First-principles data

compound  symmetry  functional  remark  result
In3YLa5  P6_3/mcm  r2SCAN  -  N(EF) 1.02 per eV per atom
ScNiZn  Cmcm  r2SCAN  -  first-neighbor distance r(Ni–Zn) 2.52 Å; first-neighbor distance r(Sc–Ni) 2.63 Å
CaSb2F8  C2/m  r2SCAN+rVV10  -  density-of-states mass md* for holes 5.8 m_0; effective density of states in the valence band at 300 K 3.5e+20 cm^-3; energy spacing of the two uppermost valence bands 0.44 eV
ScHfPd2  Fm-3m  r2SCAN  -  DOS at EF with SOC 0.83 per eV per atom
CuPt3Mn  Cmcm  r2SCAN  -  logarithmic volume derivative of the magnetic moment 0.52; K 207 GPa
CaY6Te8  Fm-3m  HSE06  -  computed band gap including spin-orbit coupling 0.00 eV
AgTiF6  P-1  r2SCAN  -  Ag 4d electron count per atom (filled states) 9.2; mean energy of the filled silver 4d states measured from the valence band edge -2.10 eV; Ti 3d electron count per atom (filled states) 1.7; mean energy of the filled titanium 3d states measured from the valence band edge -3.94 eV; F 2p electron count per atom (filled states) 5.5; mean energy of the filled fluorine 2p states measured from the valence band edge -2.94 eV
Co2ZrGa  P63/mmc  r2SCAN  -  cell volume per atom 14.7 Å^3/atom
Sn2MgSb2  Cmc2_1  HSE06  -  computed band gap including spin-orbit coupling 0.00 eV
CaGeSeO6  P-31c  r2SCAN  -  magnitude of CQ(O) 8.54 MHz; highest-frequency O NQR line 2.37 MHz
Zn4PdRh2  I4/mmm  r2SCAN  -  optical dielectric constant (real part, 633 nm) -1.9; Im(ε) at 633 nm 21
Li3Au  Fm-3m  r2SCAN  -  E_form -0.39 eV/atom
Mg3In2Ga  Cmmm  r2SCAN  -  width of the energy range where the principal components of Re ε differ in sign 0.07 eV; avg. Im ε_inter for λ from 800 to 2500 nm 20
Mg3Dy  Fm-3m  r2SCAN  -  first-neighbor distance r(Dy–Mg) 3.16 Å; nearest-neighbour spacing d(Mg–Mg) 3.16 Å
AlCuLaSrO5  Pbcm  r2SCAN+U  -  La 5d electron count per atom (filled states) 1.2; mean energy of the filled lanthanum 5d states measured from the valence band edge -3.04 eV; La 4f electron count per atom (filled states) 0.2; mean energy of the filled lanthanum 4f states measured from the valence band edge -2.13 eV; Cu 3d electron count per atom (filled states) 9.2; mean energy of the filled copper 3d states measured from the valence band edge -3.63 eV
RhVNb2  Ama2  r2SCAN  metallic, and in good metals electrons carry most of the heat  B/G 2.26; longitudinal speed of sound 6.22 km s⁻¹; transverse acoustic velocity 3.28 km s⁻¹; average speed of sound 3.67 km s⁻¹; Debye temperature θD 434 K; lower limit of lattice thermal conductivity 1.1 W m⁻¹ K⁻¹